crystal	case	functional	remark	result
a regular Zr-O bond near the interface of orthorhombic Hf0.5Zr0.5O2(100) on amorphous SiO2	0.6 Å into the orthorhombic Hf0.5Zr0.5O2 from interface 1, total charge 0, reaction: Zr-O + H2 → Zr-H + H-O	RPBE	one path at one site in one model; not checked against measurements	energy of the initial state relative to the neutral site alone and H2 in the gas 0.45 eV; energy of the transition state relative to the neutral site alone and H2 in the gas 2.14 eV; energy of the final state relative to the neutral site alone and H2 in the gas 1.37 eV
intact Al–O bond near the amorphous Al₂O₃/amorphous Si₃N₄ interface	1.1 Å into the amorphous Al2O3 from interface 1, total charge 0, reaction: Al-O + H2 → Al-H + H-O	r2SCAN	one path at one site in one model; not checked against measurements	energy of the initial state relative to the neutral site alone and H2 in the gas 0.53 eV; energy of the transition state relative to the neutral site alone and H2 in the gas 2.08 eV; energy of the final state relative to the neutral site alone and H2 in the gas 1.61 eV
V_O defect in the vicinity of the interface between a-Al₂O₃ and the (001) surface of SnO	2.7 Å into the SnO from interface 1, total charge 0, reaction: the O vacancy + H2 → 2 H on its cations	HISS	one path at one site in one model; not checked against measurements	energy of the initial state relative to the neutral site alone and H2 in the gas 0.06 eV; energy of the transition state relative to the neutral site alone and H2 in the gas 1.20 eV; energy of the final state relative to the neutral site alone and H2 in the gas 0.25 eV
regular In-O bond near the interface of Al2O3 on In-terminated InP(001)	0.5 Å into the amorphous Al2O3 from interface 1, the upper cation-terminated (001) face of InP against Al2O3, total charge 0, reaction: In-O + H2 → In-H + H-O	r2SCAN	one path at one site in one model; the bonds that change differ from those named; may include a change elsewhere in the stack; not checked against measurements	energy of the initial state relative to the neutral site alone and H2 in the gas 0.56 eV; energy of the transition state relative to the neutral site alone and H2 in the gas 0.84 eV
regular Si-O bond near the SiO₂/4H-SiC(112̄0) interface	0.2 Å into the 4H-SiC from interface 1, total charge 0, reaction: Si-O + H2 → Si-H + H-O	RPBE	one path at one site in one model; not checked against measurements	energy of the initial state relative to the neutral site alone and H2 in the gas 0.32 eV; energy of the transition state relative to the neutral site alone and H2 in the gas 3.42 eV; energy of the final state relative to the neutral site alone and H2 in the gas 2.11 eV
regular Si-N bond near the Si₄O₅N₂/Si(001) interface	0.9 Å into the Si from interface 1, total charge 0, reaction: Si-N + H2 → Si-H + H-N	r2SCAN	one path at one site in one model; not checked against measurements	energy of the initial state relative to the neutral site alone and H2 in the gas 1.60 eV; energy of the transition state relative to the neutral site alone and H2 in the gas 3.05 eV; energy of the final state relative to the neutral site alone and H2 in the gas 0.88 eV
V_O near the interfaces of SiO₂ on polar-terminated Al₀.₂₅Ga₀.₇₅N	3.0 Å into the amorphous SiO2 from interface 1, the metal face, (0001), of Al0.25Ga0.75N against SiO2, total charge 0, reaction: Si-Si + H2 → Si-H + H-Si	r2SCAN	one path at one site in one model; not checked against measurements	energy of the initial state relative to the neutral site alone and H2 in the gas 0.67 eV; energy of the transition state relative to the neutral site alone and H2 in the gas 1.22 eV; energy of the final state relative to the neutral site alone and H2 in the gas -0.63 eV
regular Ge-O bond near the HfO₂/Ge(001) interface	0.0 Å into the Ge from interface 1, the upper (001) face of Ge against HfO2, total charge 0, reaction: Ge-O + H2 → Ge-H + H-O	r²SCAN+rVV10	one path at one site in one model; the bonds that change differ from those named; an end point may not be fully relaxed; not checked against measurements	energy of the initial state relative to the neutral site alone and H2 in the gas 0.04 eV; energy of the transition state relative to the neutral site alone and H2 in the gas 1.80 eV; energy of the final state relative to the neutral site alone and H2 in the gas 0.18 eV
an O vacancy near the interface of amorphous Al2O3 on amorphous SiO2	2.6 Å into the amorphous Al2O3 from interface 1, total charge 0, reaction: the O vacancy + H2 → 2 H on its cations	r2SCAN	one path at one site in one model; not checked against measurements	energy of the initial state relative to the neutral site alone and H2 in the gas 1.01 eV; energy of the transition state relative to the neutral site alone and H2 in the gas 1.21 eV; energy of the final state relative to the neutral site alone and H2 in the gas -1.12 eV
a regular Si-N bond near the interface of Si3N4 on the polar faces of Al0.25Ga0.75N	1.1 Å into the amorphous Si3N4 from interface 2, the N face, (000-1), of Al0.25Ga0.75N against Si3N4, total charge 0, reaction: Si-N + H2 → Si-H + H-N	r²SCAN+rVV10	one path at one site in one model; the bonds that change differ from those named; not checked against measurements	energy of the initial state relative to the neutral site alone and H2 in the gas 0.01 eV; energy of the transition state relative to the neutral site alone and H2 in the gas 2.41 eV; energy of the final state relative to the neutral site alone and H2 in the gas 0.25 eV